Calculated properties

Formula; Space group; Theory; Absorption cross section per unit volume of a small sphere in water from 400 to 700 nm [μm²/μm³]; Absorption cross section per unit volume of a small sphere in water from 700 to 1350 nm [μm²/μm³]
rhombohedral Al3 Mg1 Zr2; R-3m; r2SCAN; 12; 3.9
L10 MnGa; P4/mmm; r2SCAN; 13; 5.1
Au2Zn2Bi; I4/mmm; r2SCAN; 11; 3.0
monoclinic B2 Ni1 Rh3; C2/m; r2SCAN; 19; 4.2
tetragonal Cu1 Pt3 Zn4; I4/mmm; r2SCAN; 23; 4.4
rhombohedral N4 Ta1 Zr3; R-3m; r2SCAN; 46; 0.73
tetragonal Ag1 Al3 Pd2; P4/mmm; r2SCAN; 20; 7.5
Sr2Pt2Au; C2/c; r2SCAN; 18; 7.1
B2 lithium auride; -; r2SCAN; 15; 2.9
orthorhombic Pt1 Sn2 Sr1; Cmcm; r2SCAN; 19; 9.5
Sc4Ir2PdZn; R-3m; r2SCAN; 21; 7.4
orthorhombic Ca2 Ni3; Immm; r2SCAN; 19; 5.6
tetragonal Ir9 Sc1 Ta2; P4/mmm; r2SCAN; 7.2; 4.8
tetragonal Bi1 Ru1 Sc2; P4/mmm; r2SCAN; 13; 5.1
cubic Ba1 Bi12 Ir4; Im-3; r2SCAN+rVV10; 11; 2.8
Sc6As3TeS2; C2/m; r2SCAN; 13; 16
YSc2In; P4/mmm; r2SCAN; 24; 5.3
orthorhombic Ge3 Li2 Sm2; Cmcm; r2SCAN; 12; 5.8
tetragonal Al2 Ca1 Cu2; I4/mmm; r2SCAN; 25; 3.7
tetragonal Bi3 La2 O2 Sr4; I4/mmm; r2SCAN+rVV10; 9.2; 2.1
BaScOsO6; P312; r2SCAN; 6.3; 0.03
SrCaGaSi; Amm2; r2SCAN; 15; 5.5
orthorhombic Au2 Cu3 Zn8; Cmmm; r2SCAN; 16; 1.6
cubic Nb6 Sn1 W1; Pm-3; r2SCAN; 12; 2.9
tetragonal As1 Pd6 Zn1; P4/mmm; r2SCAN; 11; 3.1
tetragonal Au4 Mg1 Sn3 Sr2; P-4m2; r2SCAN; 20; 6.9
Rh2SnSi; Pmmn; r2SCAN; 16; 6.1
monoclinic K3 Os2 P3; P2_1/m; r2SCAN; 13; 6.9
tetragonal Ca1 Ni1 P2; I-4m2; r2SCAN; 22; 11
hexagonal As1 Pd6 Sb2; P-62m; r2SCAN; 20; 6.3
orthorhombic Ga5 Pd1 Pt1 Sr1; Imm2; r2SCAN; 18; 3.8
tetragonal Rh1 Si2 Ti2; P4/mbm; r2SCAN; 11; 4.1